First-principles data

When (NH4)2Zn(H2P2O7)2·2H2O (P-1) is calculated with r2SCAN+rVV10, the mean N Bader volume is 15.8 Å3, the mean H Bader volume is 2.0 Å3, the mean Zn Bader volume is 8.6 Å3, the mean P Bader volume is 2.9 Å3 and the mean O Bader volume is 16.6 Å3.
When BaCuF5 (Immm, orthorhombic) is calculated with r2SCAN, the mean Ba Bader volume is 22.9 Å3, the mean Cu Bader volume is 7.6 Å3 and the mean F Bader volume is 13.1 Å3.
When CsUNbO6 (P21/c, monoclinic) is calculated with r2SCAN, the mean Cs Bader volume is 37.9 Å3, the mean U Bader volume is 14.3 Å3, the mean Nb Bader volume is 10.7 Å3 and the mean O Bader volume is 17.3 Å3.
When Sr3In4Al2 (C2/m, monoclinic) is calculated with r2SCAN, the mean Sr Bader volume is 21.4 Å3, the mean In Bader volume is 37.5 Å3 and the mean Al Bader volume is 24.0 Å3.
When YAuGeTe3 (Cmcm, orthorhombic) is calculated with r2SCAN+rVV10, the mean Y Bader volume is 15.9 Å3, the mean Au Bader volume is 23.3 Å3, the mean Ge Bader volume is 22.9 Å3 and the mean Te Bader volume is 36.5 Å3.
We ran r2SCAN on BaRh12P6 (R-3m, rhombohedral) and found that its mean Ba Bader volume is 26.1 Å3, its mean Rh Bader volume is 15.9 Å3 and its mean P Bader volume is 12.8 Å3.
When Ti2CTe2 (P-3m1, trigonal) is calculated with r2SCAN+rVV10, the mean Ti Bader volume is 9.4 Å3, the mean C Bader volume is 14.7 Å3 and the mean Te Bader volume is 30.5 Å3.
We ran r2SCAN on LaYSeS (R3m, rhombohedral) and found that its mean La Bader volume is 23.4 Å3, its mean Y Bader volume is 15.8 Å3, its mean Se Bader volume is 32.2 Å3 and its mean S Bader volume is 27.4 Å3.